{"compound": "H4P2O3Cl2", "space_group": "P1", "method": "r²SCAN+D3", "density ρ [g/cm3]": 1.70}
{"compound": "Cd1 Cl8 Sr3", "space_group": "R-3m, No. 166", "method": "vdW-DF3-opt2", "density ρ [g/cm3]": 3.17}
{"compound": "Cr1 F3 Ir2 Mn1 O5", "space_group": "Pmn21, No. 31", "method": "r²SCAN+U", "density ρ [g/cm3]": 7.79, "formation energy with respect to competing phases [meV atom⁻¹]": 28, "DOS at the Fermi level [per eV per atom]": 0.21}
{"compound": "Be1 O1", "space_group": "P63/mmc, No. 194", "expt.": "Be1 O1 (P63mc): cohesive energy 282.8 kcal/mol; Be1 O1 (α, P63mc): density 3.01 g/cm³", "method": "r²SCAN+rVV10", "density ρ [g/cm3]": 2.57, "cohesive energy [eV atom⁻¹]": 6.24}
{"compound": "C2 Mg1 O4", "space_group": "P21/c, No. 14", "method": "r²SCAN", "density ρ [g/cm3]": 2.64, "formation energy with respect to competing phases [meV atom⁻¹]": 95, "cohesive energy [eV atom⁻¹]": 5.82}
{"compound": "Mg2NiF6", "space_group": "P-31m", "method": "r²SCAN+U", "density ρ [g/cm3]": 3.81, "formation energy with respect to competing phases [meV atom⁻¹]": 46}
{"compound": "Ho2 In1 O6 Sc1", "space_group": "C2/m, No. 12", "method": "optB86b-vdW", "density ρ [g/cm3]": 8.05}
{"compound": "elpasolite Cs2NaScBr6", "space_group": "Fm-3m, No. 225", "method": "r²SCAN+rVV10", "density ρ [g/cm3]": 4.08, "formation energy with respect to competing phases [meV atom⁻¹]": -12, "cohesive energy [eV atom⁻¹]": 3.61}
{"compound": "F6 Sc1 W1", "space_group": "P4/m, No. 83", "method": "r²SCAN", "density ρ [g/cm3]": 4.33, "formation energy with respect to competing phases [meV atom⁻¹]": 169, "cohesive energy [eV atom⁻¹]": 5.38}
{"compound": "TlBa2PaO6", "space_group": "P21/c", "method": "r²SCAN", "density ρ [g/cm3]": 8.04, "formation energy with respect to competing phases [meV atom⁻¹]": -38, "cohesive energy [eV atom⁻¹]": 5.83}
{"compound": "Cr1 S1", "space_group": "I4/m, No. 87", "expt.": "Cr1 S1 (phase not stated): density 3.97 g/cm³ (powder), cohesive energy 824 kJ/mol (heats of formation)", "method": "r²SCAN+rVV10", "density ρ [g/cm3]": 4.09, "formation energy with respect to competing phases [meV atom⁻¹]": 38, "cohesive energy [eV atom⁻¹]": 4.28}
{"compound": "Cl3 Mo1 O1", "space_group": "P21/c, No. 14", "expt.": "density 3.151 g/cm³ (monoclinic, single crystal, X-ray density, X-ray diffraction)", "method": "r²SCAN+rVV10", "density ρ [g/cm3]": 3.19, "formation energy with respect to competing phases [meV atom⁻¹]": -5, "cohesive energy [eV atom⁻¹]": 3.98}
{"compound": "K4 O4 Pb1", "space_group": "P-1, No. 2", "method": "GGA-PBE", "density ρ [g/cm3]": 3.61, "formation energy with respect to competing phases [meV atom⁻¹]": -84, "cohesive energy [eV atom⁻¹]": 3.37}
{"compound": "Nb1 O6 Sr2 Zr1", "space_group": "P21/c, No. 14", "method": "r²SCAN", "density ρ [g/cm3]": 5.60, "formation energy with respect to competing phases [meV atom⁻¹]": 30, "cohesive energy [eV atom⁻¹]": 6.59, "DOS at the Fermi level [per eV per atom]": 0.25}
{"compound": "Ba1 F1 In1 Si1", "space_group": "P4/nmm, No. 129", "method": "HSE", "density ρ [g/cm3]": 5.19, "formation energy with respect to competing phases [meV atom⁻¹]": 114}
{"compound": "EuHCl", "space_group": "R-3m", "method": "GGA-PBE", "density ρ [g/cm3]": 4.18, "formation energy with respect to competing phases [meV atom⁻¹]": 76, "cohesive energy [eV atom⁻¹]": 3.34, "DOS at the Fermi level [per eV per atom]": 0.43}
{"compound": "Hg1 Se4 Zr5", "space_group": "R3m, No. 160", "method": "r²SCAN", "density ρ [g/cm3]": 7.80, "formation energy with respect to competing phases [meV atom⁻¹]": 49, "cohesive energy [eV atom⁻¹]": 5.15, "DOS at the Fermi level [per eV per atom]": 0.31}
{"compound": "As1 H1 La1 Mn1", "space_group": "P4/nmm, No. 129", "method": "r²SCAN", "density ρ [g/cm3]": 6.26, "formation energy with respect to competing phases [meV atom⁻¹]": 8, "cohesive energy [eV atom⁻¹]": 4.04, "DOS at the Fermi level [per eV per atom]": 0.20}
{"compound": "Hg7 Rb2", "space_group": "P-3m1, No. 164", "method": "r²SCAN", "density ρ [g/cm3]": 9.26, "formation energy with respect to competing phases [meV atom⁻¹]": -5, "cohesive energy [eV atom⁻¹]": 0.77, "DOS at the Fermi level [per eV per atom]": 0.31}
{"compound": "MgBeB2C", "space_group": "Pnma", "method": "GGA-PBE", "density ρ [g/cm3]": 2.47, "formation energy with respect to competing phases [meV atom⁻¹]": 121, "cohesive energy [eV atom⁻¹]": 5.16}
{"compound": "Co2 Pt2 V1", "space_group": "I4/mmm, No. 139", "method": "r²SCAN", "density ρ [g/cm3]": 14.14, "cohesive energy [eV atom⁻¹]": 5.39, "DOS at the Fermi level [per eV per atom]": 0.768}
{"compound": "Ba1 Ni1 P2", "space_group": "Cmcm, No. 63", "method": "r²SCAN", "density ρ [g/cm3]": 3.42, "formation energy with respect to competing phases [meV atom⁻¹]": 190, "cohesive energy [eV atom⁻¹]": 4.12}
{"compound": "Ir3 W1", "space_group": "P63/mmc, No. 194", "method": "GGA-PBE", "density ρ [g/cm3]": 21.40, "formation energy with respect to competing phases [meV atom⁻¹]": 50, "cohesive energy [eV atom⁻¹]": 7.91, "DOS at the Fermi level [per eV per atom]": 0.64}
{"compound": "Fe2V2O7", "space_group": "P-1", "method": "r²SCAN+U", "density ρ [g/cm3]": 4.83, "formation energy with respect to competing phases [meV atom⁻¹]": 14}